First-principles data

Si(100)-(2×1):I with one I on each dimer atom, etch step (*Si)2(*SiI)SiI + I2(g) → (*Si)2SiI2 + *SiI2 (I2 breaking the Si-Si dimer bond), 1.18 nm² surface cell
functional: r2SCAN+rVV10
remark: includes the strain of a crowded layer; other bonds change too
ΔZPE of activation from the adsorbed state: -0.02 eV
zero-point vibrational energy correction to the TS energy, with separated reactants as the zero of energy: -0.02 eV

decomposition of chemisorbed or physisorbed CCHCHCHC to surface-bound CCHCHCC and H on Al/Ru-terminated RuAl(110)
functional: rev-vdW-DF2
remark: not checked against measurements
ΔE_r (each adsorbed species calculated separately): 0.33 eV

monoclinic ZrO2 in P21/c, Hf on Zr's site next to N on O's site, charge 0, spin 1/2, on the O site with 3 Zr at a mean 2.09 Å, about C1 symmetry, nucleus: O with 3 Zr at 2.17 to 2.27 Å and 1 Hf at 2.24 Å, 2.96 Å from the atom with the most spin
functional: r2SCAN on HSE06 geometries
remark: this charge is never the stable one; in a test radical the isotropic part was over 25% off the all-electron value
isotropic part of the ¹⁷O hyperfine tensor: -5.86 MHz
anisotropic ¹⁷O hyperfine coupling constant b (A∥ = a + 2b): -2.70 MHz

Si2N2O, struck N lattice atom, sinoite, lattice axes ordered c < b < a, site with 3 bonds to Si, 200-atom cell, 0 K, primary knock-on directed roughly 3° off [001], 63° from the nearest bond direction, line passing 0.2 Å from the N atom 4.8 Å ahead, single MD trajectory, recoil energy 61.6 eV
functional: r2SCAN molecular dynamics
E_kin of the PKA at 2.32 fs: 57.33 eV
E_kin of the PKA at 3.5 fs: 54.33 eV
E_kin of the PKA at 5.12 fs: 49.75 eV
E_kin of the PKA at 7.69 fs: 32.77 eV
E_kin of the PKA at 11.58 fs: 10.27 eV
E_kin of the PKA at 17.21 fs: 8.14 eV